Simulation summary

Compound, Space group, Case, Theory, Result, experiment
ScInO3, R3c, -, PBE, unit-cell parameter a 5.467 Å; c 14.64 Å; calculated density 5.463 g/cm3; mean nearest-neighbour distance 2.095 Å; average distance from In to its 6 nearest neighbors 2.226 Å, -
Hf2ZrTiN4, "P2/m, no. 10", -, PBEsol, unit-cell parameter a 5.445 Å; b-axis length 3.153 Å; c 5.450 Å, -
GeSiO4, "Cmmm, no. 65", "N_O (next to 1 Ge and 2 Si), 25% N doping, +2% biaxial strain in the (001) plane ({001} in the parent tetragonal cell)", PBEsol, unit-cell parameter a 6.183 Å; b-axis length 6.252 Å; c 2.829 Å; average distance from the impurity site to the 3 nearest atoms 1.880 Å; change in cell volume per atom 2.148 %, -
Fe3Co, "P4/mmm, no. 123", "Mn_Co, doped with 12.5% manganese", PBEsol, unit-cell parameter a 3.957 Å; c 2.793 Å; average distance from the impurity site to the 8 nearest atoms 2.413 Å; change in cell volume per atom -0.384 %, -
C15 MgZn2, -, "Hf_Mg, 1 out of 8", r2SCAN, unit-cell parameter a 7.277 Å; average distance from the impurity site to the 16 nearest atoms 3.014 Å; change in cell volume per atom 0.127 %, -
Heusler TiRu2Al, "Fm-3m, no. 225", "Cd_Al, 1 out of 8", LDA, unit-cell parameter a 6.009 Å; average distance from the impurity site to the 8 nearest atoms 2.670 Å; change in cell volume per atom 1.230 %, -
Au2Cu2In3Sn, "P3m1, no. 156", "Ni_Au (next to 2 Cu, 3 In and 3 Sn), doped with 12.5% nickel", PBEsol, unit-cell parameter a 4.173 Å; c 10.46 Å; average distance from the impurity site to the 8 nearest atoms 2.627 Å; change in cell volume per atom -1.465 %, -
AsP, "P2_1, no. 4", -, PBE+D3(BJ), unit-cell parameter a 3.570 Å; b-axis length 4.173 Å; c 5.566 Å; calculated density 4.473 g/cm3; mean nearest-neighbour distance 2.368 Å; average distance from As to its 3 nearest neighbors 2.380 Å, -
defect chalcopyrite ZnGa2Te4, "I-4, no. 82", -, PBE, unit-cell parameter a 6.059 Å; c 12.02 Å, a = 5.937 Å (thiogallate)
Si4C3Ge, Pm, "B substituting for C (site 3 of 3), 16.7% B", PBEsol, unit-cell parameter a 5.517 Å; b-axis length 3.174 Å; c 5.796 Å; average distance from the impurity site to the 4 nearest atoms 1.950 Å; change in cell volume per atom 1.795 %, -
CrTiS4, "Cmmm, no. 65", -, PBE, unit-cell parameter a 8.042 Å; b-axis length 8.087 Å; c 3.439 Å, -
WMoN2, "P6_3/mmc, no. 194", -, PBEsol, unit-cell parameter a 2.840 Å; c 11.38 Å, -
Si3C2Ge, Pmm2, -, PBE, unit-cell parameter a 3.128 Å; b-axis length 10.61 Å; c 4.838 Å, -
Ta3Nb2C5, "C2/m, no. 12", "Hf_Ta (site 2 of 2), doped with 11.1% hafnium", r2SCAN, unit-cell parameter a 10.03 Å; b-axis length 4.480 Å; c 7.089 Å; average distance from the impurity site to the 6 nearest atoms 2.263 Å; change in cell volume per atom 0.630 %, -
cubic perovskite YAlO3, "Pm-3m, no. 221", -, PBE, unit-cell parameter a 3.713 Å; calculated density 5.317 g/cm3; mean nearest-neighbour distance 2.010 Å; average distance from Y to its 12 nearest neighbors 2.625 Å, "YAlO3 (orthorhombic perovskite, Pnma): density 5.35 g/cm³"
Ti3NiSi4, Pm, -, r2SCAN, unit-cell parameter a 4.919 Å; calculated density 4.640 g/cm3; mean nearest-neighbour distance 2.419 Å; β (conventional cell) 100.9 °; average distance from Ti to its 8 nearest neighbors 2.648 Å, -